Simulation summary

Compound  System  Method  Remark  Result
a Si dangling bond (backed by two O and one Si) with added O near the interface of SiO2 on Si0.75Ge0.25(110) strained to Si  1.4 Å into the amorphous SiO2 from interface 1  DFT-HSE06  one site in one model; the site was built around H, so may be tight; a lower structure may be missing; the passivant also bonds to other atoms; not checked against measurements  O binding energy at fixed charge state q = -1 (free-atom reference, positive = bound) 8.39 eV; binding energy relative to an isolated O atom (positive if bound) with the Fermi level at the valence band maximum of Si0.75Ge0.25 6.81 eV; energy cost of removing the bound O as a free atom with EF at mid-gap of Si0.75Ge0.25 7.60 eV; energy gain on capture of a neutral O atom from vacuum (Fermi level at the Si0.75Ge0.25 conduction-band minimum, positive if exothermic) 8.05 eV
an As vacancy with added O near the interface of Al2O3 on Ga-terminated GaAs(001)  1.7 Å into the GaAs from interface 1, the upper cation-terminated (001) face of GaAs against Al2O3  DFT-r2SCAN  one site in one model; the defect moves or rebonds away from this site; includes a wider rearrangement of the stack; not checked against measurements  O binding energy at fixed charge state q = 0 (free-atom reference, positive = bound) 6.00 eV
O added to a regular As-As bond near the interface of Al2O3 on the As-terminated (001) face of In0.5Ga0.5As  depth 1.2 Å in the In0.5Ga0.5As, upper As-terminated (001) face against Al2O3, interface 1  DFT-r2SCAN  one site in one model; not checked against measurements  O binding energy at fixed charge state q = +1 (free-atom reference, positive = bound) 5.39 eV